Calculated properties

Within DFT (r2SCAN), BaSr2TiO5 (P4/mmm) is found to have a formation energy from the elements of -3.20 eV atom⁻¹.
Hg2SbF6 (Cmmm) was studied in r²SCAN+rVV10, where its formation energy from the elements equals -2.04 eV atom⁻¹.
Lu5PtTe4 (C2/m) was studied in r²SCAN+rVV10, where its formation energy from the elements equals -1.39 eV atom⁻¹.
Within r²SCAN+rVV10, PbCl4 (lead tetrachloride) (P-43m) is found to have a formation energy from the elements of -0.84 eV atom⁻¹.